Simulation summary

* cubic Y2O3 (space group Ia-3), Al on Y's site, charge +1, C1 but nearly C2 symmetry, local vibrational mode: the only one, mainly a stretch of O-Al: r2SCAN (remark: may lie within the host's longitudinal optical band) fraction of the mode's kinetic energy on one O atom 1.83 Å from the defect Al atom 0.44, fraction of the mode's kinetic energy localized on the defect's Al atom 0.16, mode KE fraction on one nearby O 0.08, fraction of the mode's kinetic energy on one O atom 1.84 Å from the defect Al atom 0.02
* bilayer of GaSe-type GaInSe2 (Se-Ga-In-Se from the bottom) sliding from AbbA BccB to AbbA CaaC stacking, stacking listed bottom to top, anions in uppercase: HSE06-D3(BJ) on r2SCAN+rVV10 geometries (remark: not checked against measurements) electrostatic potential step change (top − bottom, in vacuum) 18.1 mV, switchable P_2D (half the absolute change in vertical dipole per area) 0.080 pC/m